Computed values

Q: What does RPBE//r2SCAN+rVV10 give for the reaction Si3H8(g) → SiH(SiH3)2* + H* (dissociative adsorption) at two top atoms that surface each other across a trough (bare Si and bare Si) on otherwise H-terminated Si(110) (slab model with a 1.25 nm² lateral cell) (remark: not checked against measurements)?
A: The adsorption energy before reaction (negative if bound) is 0.40 eV and the reaction energy (from the separated reactants to the product) is -1.70 eV.

Task: estimate the rev-vdW-DF2//r2SCAN+rVV10 result for the etch step (*O)3Zr(OH) + HF(g) → (*O)3ZrF + H2O(g) (HF replacing OH; Zr in place of the reacting Si atom) on α-cristobalite SiO2(101) surface with 4.9 single silanols/nm² (simulation box with 1.63 nm² in-plane area) (remark: not checked against measurements; a lower adsorbed state, with the proton already passed, may exist).
Answer: adsorption energy before reaction (negative if bound) -0.65 eV